Calculated properties

With PET-OMat-S (machine-learned potential), we obtain for Mo₂Co₃Pt₄ [No. 12] a volume of 13.9 Å³/atom. With HSE06, we obtain for NiGaSn₂O₆ [No. 146] a magnetic moment of 0.16 μB/atom. With optB88-vdW, we obtain for Al substituting for Si (site 1 of 3) in PtNi2Si3 [R3m] (1 in 12) a density of states within about 0.4 eV of the Fermi level of 0.400 states/eV per atom. Calculations on IrNi₆Ag [No. 69] with BEEF-vdW yield a magnetic moment of 0.55 μB/atom. Calculations on Zr₂TiMo₃N₆ [No. 149] with r²SCAN yield a density of states within about 0.4 eV of the Fermi level of 0.337 states/eV per atom. Calculations on V₂AuS₄ [No. 44] with LDA yield a density of states within about 0.4 eV of the Fermi level of 0.609 states/eV per atom. Calculations on a neutral Cu interstitial in LiSbS2 [R-3] (48-atom cell) with r²SCAN yield a largest shift of a host atom of 3.966 Å. With r²SCAN, we obtain for the neutral gold vacancy (VAu) (12-fold site) in Mg₈Au₃Bi₂ [No. 65] (26-atom supercell) (remark: doubtful) a density of states within about 0.4 eV of the Fermi level of 0.287 states/eV per atom. With PET-OMat-S (machine-learned potential), we obtain for the neutral silicon vacancy (VSi) (site 2 of 6) in Si₅C [No. 115] (in the carbon-rich limit, using a cell of 48 atoms) a formation energy of 2.39 eV. With r²SCAN, we obtain for the neutral chromium vacancy (VCr) in Zn₂Cr₃GaSe₈ [No. 166] (28-atom supercell) (remark: not the ground state) a mean outward shift of the defect site's first shell of neighbours of 0.046 Å and a largest shift of a host atom of 0.270 Å. Calculations on a (110) surface slab of ordered AlP₀.₅As₀.₅ (around 8 Å in thickness) with r²SCAN yield an electron affinity of 4.20 eV. With GGA-PBEsol, we obtain for Y2SiSe [I41/amd] a volume of 23.6 Å³/atom. With r2SCAN+SOC, we obtain for a neutral boron interstitial (Bᵢ) in BaCa₄Zn [No. 123] (24-atom cell, chemical potentials of the pure elements) (remark: doubtful: it includes the strain energy of another functional's geometry) a formation energy of 0.87 eV. Calculations on the (101) face of NbV₄Mn₅ [No. 123] (slab thickness = 5.6 Å) with HSE06 yield a theoretical band gap of 0.00 eV. With r²SCAN, we obtain for ruthenium at the cobalt position (RuCo) in Fe₆Co₂PdNi₃ [No. 10] (1 out of 4) a density of states within about 0.4 eV of the Fermi level of 0.793 states/eV per atom, a spin polarisation near the Fermi level of -53.04 %, a net spin moment of the cell of 43.95 μB and a largest spin moment on one atom of 2.904 μB. Calculations on a neutral Al vacancy in TaCoAl2 [P4/mmm] (32-atom cell, from the pure elements) with r²SCAN yield a formation energy of 3.27 eV.